Computed values

Within r²SCAN, Cs6PoO6 in R-3 is found to have a field gradient Vzz (Cs) of -20.3 ×10²¹ V/m², a field gradient's asymmetry (Cs) of 0.53, a quadrupole coupling size (Cs) of 1.68 MHz, a highest NQR line (Cs) of 0.350 MHz, a field gradient Vzz (Po) of 0.40 ×10²¹ V/m² and a field gradient's asymmetry (Po) of 0.00.
ordered Mg0.25Hg0.75Se in I-42m was studied in r²SCAN+rVV10, where its shear modulus equals 13.4 GPa, its Young's modulus equals 37.1 GPa, its Poisson ratio equals 0.38, its density equals 6.93 g/cm³, its hydrostatic bulk modulus equals 52.2 GPa and its universal anisotropy index equals 1.4.